Calculated properties

| Crystal | Symmetry | Functional | Result |
|---|---|---|---|
| V6ZnGa2 | P-1 | DFT (r2SCAN) | average QTAIM atomic volume of V 12.7 Å³; average QTAIM atomic volume of Zn 15.8 Å³; average QTAIM atomic volume of Ga 16.6 Å³ |
| Er5Tl3 | I4/mcm | DFT (r2SCAN) | reflectance trough wavelength 460 nm; reflectivity at the dip 30 % |